clean platinum (111) surface, ordered monolayer of the alkyne C20H38 (R-C≡CH → RCC* + ½ H2, R = octadecyl) / BEEF-vdW on rev-vdW-DF2 geometries (remark: not checked against measurements; a small difference, which magnifies errors; at one density or more, includes a rearrangement of the surface) / incremental reaction energy per added molecule (3.75 → 4.28 nm⁻², negative if exothermic) -1.0 eV / incremental reaction energy per added molecule (4.28 → 5.00 nm⁻², negative if exothermic) 0.0 eV
aluminum nitride (AlN), zinc-carbon pair (Zn_Al–C_N), most favourable atomic arrangement for each defect charge / DFT-HSE06 (remark: the spin is unsure; not checked against measurements) / Fermi level above EV at which the stable charge state changes between 0 and -1, for a hydrostatic volume change of -1.5% 1.502 eV / Fermi level above EV at which the stable charge state changes between 0 and -1, for a hydrostatic volume change of +1.5% 1.482 eV / Fermi level above EV at which the stable charge state changes between 0 and -1, with -2% biaxial strain in the (001) plane 1.618 eV / Fermi level above EV at which the stable charge state changes between 0 and -1, with +2% biaxial strain in the (001) plane 1.350 eV / defect level E(0/-1) − Ev, uniaxially stressed along [100] to -1% strain 1.528 eV / defect level E(0/-1) − Ev, uniaxially stressed along [100] to +1% strain 1.471 eV
NiAl in Pm-3m, dissolved Ir, rich limits set by the pure elements or spontaneous vacancies, ignoring other compounds / RPBE on r²SCAN geometries (remark: the same calculation in r2SCAN missed its lab check) / equilibrium activation energy Q for diffusion via Ni vacancies in the Ni-rich limit, measured from its lowest-energy site 4.12 eV / equilibrium activation energy Q for diffusion via Ni vacancies in the Al-rich limit, measured from its lowest-energy site 3.08 eV
ZnSnO3 glass, reaction Zn-O + H2 → Zn-H + H-O of one molecule with one Zn-O bond, reacting bond 1.88 Å, picked for a low product, attacked Zn CN(O) = 4, leaving O CN(Zn) = 3, angles to the bond 97°/101°, in the product / r²SCAN+rVV10 (remark: a learned potential made the glass; other bonds change too; reducing the cations instead may be far more favourable; the molecule falls apart with no barrier) / partial charge of the attacked zinc from Bader analysis 1.17 e / partial charge (Bader) on the leaving O -1.29 e / AIM charge on the attacking hydrogen atom from the reactant molecule -0.38 e / Bader charge on the transferred H atom 0.58 e
reaction CN* → C* + N* on Al/Co-terminated CoAl(110) precovered with 3.3 I per nm², in-plane cell area 0.91 nm² / rev-vdW-DF2 (remark: this method missed its lab check on clean surfaces' barriers) / ETS − EIS, with the adsorbed reactant as initial state 2.34 eV / reverse Ea relative to isolated adsorbed products 2.06 eV / coverage-induced shift of the transition-state energy from its clean-surface value, both relative to the gas phase 0.21 eV
amorphous In-Ga-O with In:Ga = 1:1, O atom (bonded to 3 In and 1 Ga; 2.98 Å from the defect) at interstitial H (charge -1; as H on metal; nearest metals Ga at 1.7 Å, In at 1.8 Å, Ga at 2.7 Å, In at 3.1 Å and Ga at 3.3 Å) / DFT-r2SCAN (remark: such values missed their lab check; a learned potential made the glass; usually not the lowest form at this charge; includes a lasting rearrangement of the glass) / C_Q (e²qQ/h) of ¹⁷O 1.96 MHz / quadrupole asymmetry parameter η 0.88
gas-phase oxidative addition of Si2H6 to Pt(CH3)2(CO)2 to form Pt(SiH3)2(CH3)2(CO)2 / PBE0-D3(BJ)//ωB97X-D3(BJ) (remark: the same calculation in ωB97M-V missed its lab check on transition metals' reaction enthalpies) / ΔHr(T = 298 K) -16.0 kJ mol⁻¹
breaking of the Ge-O bond in a cluster model of SiGe, GeH(SiH3)2-OH, on reaction with H3PO4 in the aqueous phase, explicit solvation by 3 further H2O, 1 mol dm⁻³ etchant, associative mechanism as an alternative to the lowest route found / LC-ωPBE-D3(BJ)/SMD//B3LYP-D4 (remark: this method missed its lab check) / Gibbs free energy of activation ΔG‡ at 25 °C for the greatest climb from the reactants or any previously reached minimum 48.1 kJ mol⁻¹
dissociation of adsorbed cyclo[C(CH3)(SiCl2)CHCHCHCH] into adsorbed methylcyclopentadienyl (MeCp) and adsorbed SiCl2 on the Sc/Si-terminated (010) surface of ScSi, with lattice axes c < a < b / RPBE//rev-vdW-DF2 (remark: not checked against measurements) / reaction energy at infinite separation of the adsorbed species -1.52 eV
gaseous TiCpMe2, name: (cyclopentadienyl)dimethyltitanium / binary-encounter-Bethe (BEB) theory on G0W0 levels//ωB97X-D3(BJ) (remark: not checked against measurements) / total electron-impact ionization cross section at the peak 23.3 Å² / peak position of the electron-impact ionization cross section 71 eV
bare α-SiO2 (quartz) (0001), siloxane-closed, one impact of a neutral 25 eV Ar atom, incident at 90° to the surface plane, undeflected path 1.66 and 1.59 Å from O atoms at the top and 0.2 Å below it, respectively, target temperature 0 K, depth increasing inward from the highest host atom / r²SCAN molecular dynamics (remark: one trajectory, not a mean) / kinetic energy (KE) of the substrate atoms at a simulation time of 1.2 fs 0.00 eV / kinetic energy (KE) of the substrate atoms at a simulation time of 7.1 fs 0.00 eV / kinetic energy (KE) of the substrate atoms at a simulation time of 13.1 fs 0.02 eV / kinetic energy (KE) of the substrate atoms at a simulation time of 19.4 fs 0.55 eV / kinetic energy (KE) of the substrate atoms at a simulation time of 22.2 fs 1.37 eV / kinetic energy (KE) of the substrate atoms at a simulation time of 26.8 fs 3.59 eV
hydrogenated amorphous SiCN with 21 atomic percent hydrogen (simulated as Si46N32C26H28), reaction Si-H + HBr → Si-Br + H2 of one molecule with one Si-H bond, for one representative 1.5 Å bond, attacked Si with Si–H 1.50 Å and Si–C 1.78, 1.82 and 1.97 Å, leaving H bonded to 1 Si / PBE0-D3(BJ) on r²SCAN+rVV10 geometries (remark: the same calculation in r2SCAN+rVV10 missed its lab check on reaction energies; the glass is a bond-switching model; this glass's gap and easiest reactions may be those of defects) / ΔEr (free gas + empty glass → reacted glass + free gaseous byproduct, < 0 if favorable) -1.03 eV
amorphous In-Ga-O with In:Ga = 2:1, O atom (bonded to 4 In at 2.14 to 2.29 Å), defect-free, melt-quenched sample 6 / HSE06 on r²SCAN geometries (remark: such values missed their lab check; a learned potential made the glass) / C_Q (e²qQ/h) of ¹⁷O -3.26 MHz
CHF3 adsorbed on Si(111), with one CH3 on each top Si atom, coverage 0.87 per nm², intact / ωB97M-V//r²SCAN+rVV10 (remark: not checked against measurements) / binding energy to the surface (negative if bound) -0.17 eV
fluorinated monoclinic HfO2(-111), with 18.3 F per nm², one impact of a neutral 5 eV Cl atom, incident along the normal, aimed at a point 0.1 Å from the highest Hf atom, on a line that passes 0.54 Å from F 1.8 Å above the top and 0.10 Å from Hf at the top, slab at 0 K, depths below the host's highest atom, negative above it / r²SCAN molecular dynamics (remark: one trajectory, not a mean) / depth z of the projectile 104.8 fs into the simulation -2.15 angstrom / depth z of the projectile 140.8 fs into the simulation -2.05 angstrom / depth z of the projectile 249.6 fs into the simulation -2.85 angstrom / depth z of the projectile 363.6 fs into the simulation -3.87 angstrom / depth z of the projectile 441.6 fs into the simulation -4.47 angstrom / depth z of the projectile 567.6 fs into the simulation -5.21 angstrom
interstitial metal impurity, Ge, in hydrogenated amorphous Si with 10 at.% H, EF = (E_VBM + E_CBM)/2 / r²SCAN+rVV10 on r²SCAN geometries (remark: not checked against measurements; a learned potential made the glass; no lower charge was tried) / minimum-energy charge state q 0.00 e
Ta(110) with 3.3 F per nm² on its terrace, etch step *TaO + *F → TaOF(g) (the Ta is an adatom, and takes F from the terrace), 1.23 nm² cell / r²SCAN+rVV10 / Bader charge on the reacting Ta atom in the transition state 0.40 e / Bader charge on the reacting F atom in the transition state -0.82 e
dissociation of adsorbed SiH3N(CH3)2 into adsorbed N(CH3)2 and SiH3 on Si-terminated TaSi2(10-12) with 7.9 preadsorbed Cl atoms per nm², in-plane cell area 1.53 nm² / rev-vdW-DF2 (remark: this method missed its lab check on clean surfaces' barriers; the layer has a lower arrangement that the search missed; the surface itself rearranges; the layer rearranges into a higher form than its reference, and a lower one may exist; may include a further rebuilding of the surface; any barrier to entering the layer is left out) / ETS relative to the gas-phase reactant -0.03 eV
N3 Ta4 in I4/mmm, interstitial hydrogen atom (H_i), 1 bar H2 atmosphere, in the absence of compound formation / PBEsol on rescaled r²SCAN geometries (remark: not checked against measurements; beyond the dilute limit, so only a formal value) / base-10 logarithm of the solid solubility of hydrogen at 100 °C in atoms per matrix atom 2.5 / base-10 logarithm of the solid solubility of hydrogen at 400 °C in atoms per matrix atom -0.3 / base-10 logarithm of the solid solubility of hydrogen at 800 °C in atoms per matrix atom -1.6
H2O* → OH* + H* on Al/Cu-terminated η2-CuAl(001) (axes b < c < a) / r²SCAN+rVV10//rev-vdW-DF2 (remark: not checked against measurements) / reaction energy at infinite separation of the adsorbed species -0.74 eV
Re interstitial in a-W2C, initially placed in the largest voids and relaxed, averaged over sites / DFT-r2SCAN (remark: not checked against measurements; a learned potential made the glass; an estimate, as the glass settled further at some sites; the glass settled further at some sites) / dissolution energy relative to bulk Re 0.65 eV
Ge(100)-(2×1), with one H on each dimer atom, after adsorbing 1.6 HCl per nm², 1.28 nm² cell / r²SCAN+rVV10 (remark: a rebuilt layer, which a real surface needn't reach) / mean Bader charge per added hydrogen atom bonded to 1 Ge -0.32 e / mean length of the H-Ge bonds formed by added H with Ge coordination number 1 1.537 angstrom
Si-Si bond breaking in SiF-Si by HF2⁻/NH4⁺ in water, corner site, ten-atom Si cage with H termination, (111)-face cluster model, 3 extra explicit H2O, [preassociated etchant] = 1 M, associative mechanism / ωB97M-V/SMD//B3LYP-D4 (remark: this method missed its lab check) / Gibbs free energy of activation ΔG‡ at 25 °C for the greatest climb from the reactants or any previously reached minimum 84.8 kJ mol⁻¹ / log₁₀(k_TST/s⁻¹) per bond (25 °C, [preassociated etchant] = 1 M) -2.1
boron nitride (BN) in F-43m, zirconium at the boron position (Zr_B), uncharged, spin moment 1 μB per defect, 1e20 defects per cm³ / HSE06 (partly with r²SCAN force constants) + T-matrix and Boltzmann transport (remark: the same calculation in r2SCAN missed its lab check; leaves out scattering by the defect's spin or reorientation; from a small supercell, whose images affect the defect strongly; the force constants are rough) / lattice contribution to the thermal conductivity at 200 K 313 W/m-K / lattice contribution to the thermal conductivity at 400 K 258 W/m-K / lattice contribution to the thermal conductivity at 600 K 234 W/m-K
cleavage of the V–O bond by aqueous HF2⁻ in the VO(OH)2-OVO(OH)2 cluster model of V2O5, 3 additional explicit water molecules, 1 M etchant, alternative to the lowest pathway found, incoming group binds to the metal first / ωB97M-V/SMD//B3LYP-D4 (remark: this method missed its lab check; the metal has fewer neighbors than in many solids, so may react far more easily than its film; the metal may hold too few waters; ωB97M-V's barriers on metals are below measured ones; forms with a further bridge, which can be much lower, were left out) / Gibbs free energy of activation ΔG‡ at 25 °C for the greatest climb from the reactants or any previously reached minimum 28.6 kJ mol⁻¹
Si22C22O33H66 model of organosilicate glass (SiCOH) with a methyl-to-silicon ratio of 1, reaction Si-CH3 + HBr → Si-Br + CH4 of one molecule with one Si-CH3 bond, at one 1.84 Å bond picked as typical, with the attacked Si bonded to O at 1.63, O at 1.63, O at 1.63 and C at 1.84 Å, and the leaving C to 3 H and 1 Si at angles of 111°, 111° and 111° to the bond, with the molecule beside it, before it reacts / r²SCAN+rVV10 (remark: the glass is a bond-switching model) / interatomic distance from the attacked Si center to the leaving-group C 1.84 angstrom / d(Si–Br) between the attacked atom and the Br from the molecule 4.06 angstrom / separation between the incoming molecule's Br and the transferred H 1.46 angstrom / distance between the leaving C and the transferred H 4.41 angstrom
amorphous 1:1:2 indium-gallium-zinc oxide, Ga atom (neighbours O at 1.87, 1.94, 1.95, 1.96 and 2.06 Å; nearest metal Ga at 2.77 Å), defect-free, melt-quenched sample 8 / DFT-r2SCAN (remark: not checked against measurements; a learned potential made the glass) / initial-state chemical shift of the Ga 1s binding energy from its mean in the defect-free film 0.04 eV
CH adsorbed on Ir(111) precovered with 3.9 N per nm², 1.03 nm² cell / r²SCAN+rVV10//rev-vdW-DF2 (remark: the same calculation in rev-vdW-DF2 missed its lab check on clean surfaces) / formation energy (reference species: CH4(g), H2(g)) 0.88 eV / shift in adsorption energy vs. the clean surface (positive if weaker) 0.46 eV
N replacing O near the interface of an amorphous Al2O3 layer on amorphous InGa3Zn2O8, site with 2 Al and 1 Ga neighbors in amorphous Al2O3, 1.2 Å away from interface 1 / DFT-HSE06 (remark: one site in one model) / total spin magnetization in charge state -1 0.00 μ_B / distance from the N atom to its nearest bonded neighbor, Al, in the -1 charge state 1.819 angstrom / IAO atomic charge of N for the defect in charge state -1 -1.11 e
silicon-rich hydrogenated amorphous silicon nitride (SiN:H) with 13% H (modelled as Si52N56H16), one Ar atom, at one cell's bottleneck, in a ring of 6 Si and 4 N atoms, centred 1.06 Å from the nearest atom of the undisturbed glass, closest contact Ar to H 2.13 Å, at the transition state / r²SCAN+rVV10 (remark: the glass is a bond-switching model) / highest harmonic frequency of the guest (host atoms fixed) 380 cm⁻¹ / harmonic wavenumber ν̃ of the 2nd highest guest mode in a rigid glass matrix 290 cm⁻¹
insertion reaction In(CH3)3 + SiHCl → In(SiHClCH3)(CH3)2 in the gas phase / r²SCAN-D4//ωB97X-D3(BJ) / ΔHr(T = 298 K) -254.7 kJ mol⁻¹
clean nickel (111) surface, ordered monolayer of the phosphonic acid C11H25O4P (R-PO(OH)2 → RPO3H* + ½ H2, R = 11-hydroxyundecyl), areal density 3.85 nm⁻², 1-molecule supercell / rev-vdW-DF2 (remark: this kind of calculation missed its lab check) / monolayer thickness (top atom of the uncoated surface to top atom of the molecules, excluding H) 12.4 angstrom